Computed values

According to DFT-PBEsol, Y solute atom in the Σ9 (221)/[1-10] symmetric tilt GB of face-centred cubic Cu (one solute atom per 0.77 nm²) (remark: only its sign in r2SCAN was checked against measurements) has a change in Griffith work of interfacial separation per solute atom (Rice-Wang, negative if embrittling), solute kept at the site where cleavage finds it of -0.27 eV.
At the DFT-r2SCAN level, Mo→Ru substitution (Mo in place of Ru) at the Σ3 (111)[1-10] symmetric tilt GB in CsCl-structure RuAl (one solute atom per 0.62 nm²) (remark: not checked against measurements; may depend strongly on the coverage; the fracture surfaces are metastable) shows a ΔW_sep per solute atom (Rice-Wang), solute at the most stable site of either fracture surface, negative for embrittlement of -1.07 eV, a ΔW_sep (solute at its lowest-energy fracture-surface site) of -0.28 J/m² and a FS segregation energy of the solute from a substitutional site in bulk RuAl, minimum-energy site on either fracture surface (negative = bound) of -1.84 eV.
At the DFT-r2SCAN level, P substituting for Si at the coincidence interface of Si-terminated CoSi2(111) with N-terminated wurtzite AlN(000-1) (one solute atom per 1.10 nm², matched at 9:13 surface cells, rotated by 13.9°, AlN strained by 0.7% and 0.7%) (remark: this method missed its lab check; an idealized interface, with no sites tried inside the AlN; the conductor would break within itself first) shows a change in Griffith work of interfacial separation per solute atom (Rice-Wang, negative if embrittling), solute on the CoSi2 fracture surface of -0.73 eV and a change in ideal work of separation per unit area on solute segregation, solute remaining on the CoSi2 surface of -0.11 J/m².
At the RPBE level, W substituting for Sc at the Σ3 (112)[1-10] symmetric tilt grain boundary in L12 Al3Sc (one solute atom per 1.64 nm²) (remark: not checked against measurements; the cut leaves faces that lie above the crystal's plain ones) shows a ΔW_sep per solute atom (Rice-Wang), solute at the most stable site of either fracture surface, negative for embrittlement of -0.28 eV.
According to RPBE, Sb substituting for Si at the coincidence interface of B20 CoSi(001) with N-terminated TiN(111) (one solute atom per 1.15 nm², matched at 6:15 surface cells, rotated by 0°, TiN strained by 1.5% and -2.4%) (remark: the same calculation in r2SCAN missed its lab check; an idealized interface, with no sites tried inside the TiN; the host has moments that may be an artifact; the interface was relaxed in a higher electronic state) has a change in Griffith work of interfacial separation per solute atom (Rice-Wang, negative if embrittling), solute on the TiN fracture surface of -0.03 eV.
According to DFT-r2SCAN, fcc Ir Σ5 (001) twist grain boundary containing W (one solute atom per 0.74 nm²) (remark: only its sign was checked against measurements) has a ΔW_sep per solute atom (Rice-Wang), solute at the most stable site of either fracture surface, negative for embrittlement of -0.16 eV and a ΔW_sep (solute at its lowest-energy fracture-surface site) of -0.03 J/m².
According to DFT-r2SCAN, C substituting for Si at the coincidence interface of B20 CoSi(001) with Ta-terminated WC-type TaN(0001) (one solute atom per 1.54 nm², matched at 8:21 surface cells, rotated by 0°, TaN strained by -0.5% and -1.5%) (remark: this method missed its lab check; an idealized interface, with no sites tried inside the TaN; r2SCAN probably overstates its magnetism; may not be fully relaxed; the host has moments that may be an artifact; the interface was relaxed in a higher electronic state; the conductor would break within itself first) has a change in Griffith work of interfacial separation per solute atom (Rice-Wang, negative if embrittling), solute on the TaN fracture surface of 0.64 eV and a change in ideal work of separation per unit area on solute segregation, solute remaining on the TaN surface of 0.07 J/m².
At the DFT-PBEsol level, N at the Σ11 (113)[1-10] symmetric tilt grain boundary in fcc Au (one solute atom per 0.71 nm²) (remark: only its sign in r2SCAN was checked against measurements) shows a change in Griffith work of interfacial separation per solute atom (Rice-Wang, negative if embrittling), solute kept at the site where cleavage finds it of -0.43 eV.